Simulation summary

Within SCAN, C40 VSi2 (space group #180) (-1% isotropic strain within the (11-20) plane) is found to have a density of states N(E) averaged over approximately EF ± 0.2 eV of 0.524 states/eV per atom, a strain energy of 4.306 meV atom⁻¹ and a mean in-plane normal stress in the tension-positive convention of -5.372 GPa. Within r²SCAN, FeCa4 (space group #221) (in the Ca4Pt lattice) is found to have a net spin moment of 0.50 μ_B/atom. Within LDA, AuRu2Y3 (space group #123) (+3% strain applied along the [100] axis) (remark: doubtful) is found to have a strain energy of 7.290 meV atom⁻¹. Within r2SCAN+SOC, SnIn2AgAu2 (space group #115) (-2.25% biaxial strain in (001), no Poisson relaxation) is found to have a density of states N(E) averaged over approximately EF ± 0.2 eV of 0.341 states/eV per atom and a mean in-plane normal stress in the tension-positive convention of -4.165 GPa. AlBiO3 (space group C2/m) (+2% biaxial strain in the (001) plane) was studied in HSE06, where its calculated band gap equals 3.79 eV. Within r²SCAN, Ca3PI3 (space group #25) (remark: without LO-TO splitting) is found to have a highest-frequency Γ mode without LO–TO splitting of 291 cm⁻¹. LiScS2 (space group #156) was studied in PET-MAD-S 1.6 (machine-learned potential), where its frequency of the lowest Γ-point optical mode (negative values denote imaginary frequencies) equals 170.5 cm⁻¹. Within AFQMC, AlBrI2 (space group #8) is found to have an E_coh of 2.883 eV per atom. Within GGA-PBEsol, ZnHgBe2Se4 (space group #8) (applied [100]–[010] shear of +5.4%) (remark: without LO-TO splitting) is found to have a highest-frequency Γ mode without LO–TO splitting of 509 cm⁻¹. Al2MgSe4 (space group #82) was studied in HSE06 (remark: without LO-TO splitting), where its highest-frequency Γ mode without LO–TO splitting equals 378 cm⁻¹. RuCr4 (space group #87) (+1% isotropic strain within the (001) plane) was studied in GGA-PBEsol, where its volume equals 11.8 Å³ per atom. Within HSE06, BaAuNaSe2 (space group #13) is found to have a calculated lowest direct band-gap energy E_dir of 3.270 eV.